Computed values

La3TaS7 [Cmcm] | DFT-HSE06 | volume 24.1 Å³/atom
ZrPt7 [Fm-3m] | DFT-r2SCAN | density 19.08 g/cm³ | mean distance to the nearest neighbour 2.819 Å | lattice constant a 7.974 Å | mean distance from the Zr site to its 12 nearest neighbours 2.819 Å